{"formula": "Tl3IBr2", "sg": "Immm", "xc": "r²SCAN+rVV10", "computed minimum vertical band gap in the presence of SOC [eV]": 1.90}
{"formula": "Ca2HgO2Br2", "sg": "C2/m", "xc": "DFT (r2SCAN)", "computed minimum vertical band gap in the presence of SOC [eV]": 3.84}
{"formula": "Na2Hg2OsO6", "sg": "C2/m", "xc": "DFT (r2SCAN)", "computed minimum vertical band gap in the presence of SOC [eV]": 1.03}
{"formula": "Zr3Au4Sn4", "sg": "I-42m", "xc": "DFT (r2SCAN)", "computed minimum vertical band gap in the presence of SOC [eV]": 0.93}
{"formula": "C11H8Cl4N3ORe", "sg": "P-1", "xc": "r²SCAN+rVV10", "computed minimum vertical band gap in the presence of SOC [eV]": 1.27}
{"formula": "Bi2Se2Cl7", "sg": "P4/n", "xc": "r²SCAN+rVV10", "computed minimum vertical band gap in the presence of SOC [eV]": 1.66}
{"formula": "Rb2TlHgCl5", "sg": "Cmcm", "xc": "r²SCAN+rVV10", "computed minimum vertical band gap in the presence of SOC [eV]": 2.31}
{"formula": "Tl3(SO4)F", "sg": "P-43m", "xc": "DFT (r2SCAN)", "computed minimum vertical band gap in the presence of SOC [eV]": 3.28}